When Rh on Al's site in α-Al2O3 [R-3c] (net spin 1 μB at charge -3 and 0 μB at charge -4) is calculated with r2SCAN (remark: one charge is never the lowest (negative U); an unsure charge correction; this method missed its lab check), the transition level above valence band (-3/-4) is 6.51 eV and the transition level below conduction band (-3/-4) is 0.65 eV.
When a Co-for-Mo substitution in 2H-molybdenum disulfide [P63/mmc] is calculated with DD-RSH-CAM (remark: less sure for a partly filled d or f shell; this method missed its lab check), the transition level above valence band (0/-1) is 0.36 eV, the transition level below conduction band (0/-1) is 1.11 eV, the transition level above valence band (-1/-2) is 0.90 eV and the transition level below conduction band (-1/-2) is 0.56 eV.
When a substitutional Nb atom in cubic carbon (C) [Fd-3m] (lowest formation energy configuration for each q) is calculated with DD-r2SCAN, the transition level above valence band (0/-1) is 3.75 eV, the pressure coefficient of the transition level's height above the valence band (0/-1) is 2 meV/GPa and the pressure coefficient of the transition level's depth below the conduction band (0/-1) is 4 meV/GPa.
We ran DD-RSH-CAM on a Zr-for-Al substitution in YAG (YAG) [Ia-3d] (Wyckoff 16a site, 6-fold coordinated by O, mean neighbour distance 1.92 Å) (remark: less sure for a partly filled d or f shell; a lower state may be missing; a charge may not be stable; the carriers may be the host's own; the host's gap may be too wide; this method missed its lab check) and found that its transition level above valence band (0/-1) is 7.28 eV and its transition level below conduction band (0/-1) is 0.81 eV.